Formula; Functional; Remark; Activation energy Ea (reference: reactants adsorbed separately) [eV]
the reaction Al(CH3)2* + MoO2Cl2* → Al(CH3)2Cl* + MoO2Cl* on Mo(110); r²SCAN+rVV10//rev-vdW-DF2; "the same calculation in rev-vdW-DF2 missed its lab check; only an estimate, as no saddle converged"; 0.37